According to TASK, the (100) FrLiHgSe2 surface (space group I-4m2) (6.6 Å thin film) has an ionisation energy of 4.4 eV.
According to HSEsol, the (10-10) Al3AsSb2 surface (space group P6_3mc) (3.7 Å thin film) has an ionisation energy of 5.6 eV.
According to HSE06+D3, a freestanding sheet of InSbS2Se (space group P2_1/m) (number of layers: 2) has an ionisation energy of 6.2 eV.
At the PBEsol level, the (100) BaInAlTe4 surface (space group P4/nbm) (12.8 Å thin film) shows an ionisation energy of 5.4 eV.
At the HSEsol level, the (100) CuHgSI surface (space group Pna2_1) (10.6 Å thin film) shows an ionisation energy of 6.0 eV.
According to HISS+SOC, the (010) YScTe3 surface (space group P2_1/m) (4.2 Å thin film) has an ionisation energy of 6.2 eV.
According to LAK, the (010) Pb2Cd2SnSe5 surface (space group R-3m) (8.4 Å thin film) has an ionisation energy of 4.8 eV.
According to HSE06, the (11-20) BaIrSbO6 surface (space group P312) (10.6 Å thin film) has an ionisation energy of 6.2 eV.
According to HISS, the (100) K2MgH3F surface (space group Immm) (9.9 Å thin film) has an ionisation energy of 5.1 eV.
According to r2SCAN, the (100) surface of Zr2TiO6 (space group P42/mnm) (9.5 Å film) has an ionisation energy of 7.8 eV.
At the r2SCAN level, the (100) PbHg4Se5 surface (space group Imm2) (4.4 Å thin film) shows an ionisation energy of 5.8 eV.
According to sX-LDA, the (110) surface of In2AsBi (space group I-42d) (9.2 Å film) has an ionisation energy of 4.8 eV.
At the HISS level, the (010) double perovskite Ca2AlNbO6 surface (8.1 Å thin film) shows an ionisation energy of 7.5 eV.
At the HISS level, the (100) ordered Mg0.5Zn0.5O surface (space group P-4m2) (8.1 Å thin film) shows an ionisation energy of 7.1 eV.
According to TASK, a freestanding sheet of PtTeCl2 (space group P-1) (layer count 1) has an ionisation energy of 7.2 eV.
According to PBEsol, the (010) NaSO2Br surface (space group P2_1/m) (8.2 Å thin film) has an ionisation energy of 6.5 eV.